Compound	Symmetry	Method	Transverse wave speed c_T in a polycrystalline solid [km/s]	Θ_D (elastic) [K]
Ti2FeCoAl8 intermetallic	#139	r2SCAN meta-GGA	4.058	554.1
Li2ZnBr2Cl2	Cmm2	PET-OMAD-S+D3(BJ) (machine-learned potential)	1.580	185.8
S2Se3Sr6Te	#12	DFT (PBEsol)	2.554	272.1
Hf4SeTe3	#5	PET-OMat-S (machine-learned potential)	2.300	269.8